crystal & system & functional & remark & result \\
\hline
elementary step NH3(ads) + Cl(ads) → NH2(ads) + HCl(ads) on the Al-terminated (110) surface of Al3Ta & - & harmonic transition-state theory on RPBE//rev-vdW-DF2 & a lower minimum lies just before the saddle & log10 of the forward rate constant in s⁻¹ at 200 °C, per site at unit coverages -1.3; log10 of the forward rate constant in s⁻¹ at 300 °C, per site at unit coverages 1.0; log10 of the forward rate constant in s⁻¹ at 400 °C, per site at unit coverages 2.6 \\
loss of one H atom from adsorbed SiH4 to the surface, forming SiH3* and H*, on Si-terminated TaSi2(10-12) & - & harmonic transition-state theory on optB88-vdW//rev-vdW-DF2 & the same calculation in rev-vdW-DF2 missed its lab check on barriers & log10 k_fwd (s⁻¹) at 200 °C 12.8; log10 k_fwd (s⁻¹) at 300 °C 12.9; log10 k_fwd (s⁻¹) at 400 °C 13.0; log10(k_rev/s⁻¹) at 300 °C, per site at unit coverages 8.3; log10 of the reactive sticking coefficient at 300 °C 0.0 \\
NH2 dissociation to NH + H on Mo(110) with 7.1 preadsorbed NH per nm² & A = 1.12 nm² & harmonic transition-state theory on rev-vdW-DF2 & this method missed its lab check on clean surfaces' barriers; the layer has a lower arrangement that the search missed; the barrier may be too high, as the path starts above the reactants' lowest state; the layer rearranges into a lower form than its reference; the search may have missed a lower arrangement of the layer & log10 k_fwd (s⁻¹) at 200 °C 8.5; log10 k_fwd (s⁻¹) at 300 °C 9.3; log10 k_fwd (s⁻¹) at 400 °C 9.9 \\
reaction Ru(Me-amd)(CO)* → Ru(CO)* + Me-amd* on Ru(10-15) & Me-amd: N,N'-dimethylacetamidinate & harmonic transition-state theory on rev-vdW-DF2 & this method missed its lab check on barriers & log10 k_fwd (s⁻¹) at 200 °C 7.7; log10 k_fwd (s⁻¹) at 300 °C 8.6; log10 k_fwd (s⁻¹) at 400 °C 9.3; log10(k_rev/s⁻¹) at 300 °C, per site at unit coverages 5.7 \\
the reaction CH3CH(CH2)NCHCNCCH2* → CH3CH(CH2)NCHCNC* + CH2* on Ni-terminated δ-Ni2Si(100) (axes b < a < c) & - & harmonic transition-state theory on r²SCAN+rVV10//rev-vdW-DF2 & the same calculation in rev-vdW-DF2 missed its lab check on barriers & log10 k_fwd (s⁻¹) at 200 °C 0.2; log10 k_fwd (s⁻¹) at 300 °C 2.4; log10 k_fwd (s⁻¹) at 400 °C 4.0; log10(k_rev/s⁻¹) at 300 °C, per site at unit coverages 5.4 \\
the reaction Al(CH3)2* + RhCl3* → Al(CH3)2Cl* + RhCl2* on Rh(111) & - & harmonic transition-state theory on rev-vdW-DF2 & this method missed its lab check on barriers; close to its periodic image, so may depend on the cell's size; only an estimate, as no saddle converged & log10 of the forward rate constant in s⁻¹ at 200 °C, per site at unit coverages 11.4; log10 of the forward rate constant in s⁻¹ at 300 °C, per site at unit coverages 11.5; log10 of the forward rate constant in s⁻¹ at 400 °C, per site at unit coverages 11.5; log10(k_rev/s⁻¹) at 300 °C, per site at unit coverages 12.2 \\
step TiBr4* + Al* → TiBr3* + AlBr* on Al3Ti(110) with Al termination & - & harmonic transition-state theory on r²SCAN+rVV10//rev-vdW-DF2 & the same calculation in rev-vdW-DF2 missed its lab check on barriers; may include the slab's own magnetism; the program warned about an electronic state & log10 of the forward rate constant in s⁻¹ at 200 °C, per site at unit coverages 6.8; log10 of the forward rate constant in s⁻¹ at 300 °C, per site at unit coverages 7.9; log10 of the forward rate constant in s⁻¹ at 400 °C, per site at unit coverages 8.7; log10(k_rev/s⁻¹) at 300 °C, per site at unit coverages 5.8 \\
the reaction CH3C(O)2CHC(CH3)O* → acac* + O* on Ir(111) & acac: acetylacetonate & harmonic transition-state theory on rev-vdW-DF2 & this method missed its lab check on barriers & log10 k_fwd (s⁻¹) at 200 °C 4.8; log10 k_fwd (s⁻¹) at 300 °C 6.2; log10 k_fwd (s⁻¹) at 400 °C 7.1; log10(k_rev/s⁻¹) at 300 °C, per site at unit coverages 4.1 \\